| formula | symmetry | case | method | result |
|---|---|---|---|---|
| Al8As7Sb | Pm | neutral antimony antisite on the arsenic site (SbAs) (site 6 of 7), calculated in a cell of 32 atoms | HSE06+D3(BJ) | computed widest gap in the density of states around EF 1.905 eV; computed electronic gap between occupied and empty levels 1.905 eV |
| HgSb2O6 | P-31m | - | MS2 | computed widest gap in the density of states around EF 0.589 eV; computed electronic gap between occupied and empty levels 0.589 eV |
| YAuGe | Cmc2_1 | zirconium dopant on an yttrium site (ZrY), 1-in-8 replacement | DFT-r2SCAN | substitution energy E_sub 1.6 eV |
| ScAlN2 | P3m1 | carbon dopant on a nitrogen site (CN) (site 2 of 6), 1-in-18 replacement | DFT-PBEsol | net magnetic moment of the simulation cell (spin only) 1 μ_B; maximum site-projected spin moment 0.334 μ_B |